DFT results

Task: estimate the r2SCAN meta-GGA result for TiHfN2 (R3m).
Answer: density of states within about 0.2 eV of the Fermi level 0.347 states/eV per atom, mean Fermi velocity 5.109 10⁵ m/s, Drude plasma energy (mean over directions) 4.551 eV, Drude plasma energy (in the basal plane) 4.623 eV, Drude plasma energy (along c) 4.402 eV and resistivity times mean free path, ρλ (mean over directions) 13.21 10⁻¹⁶ Ω m²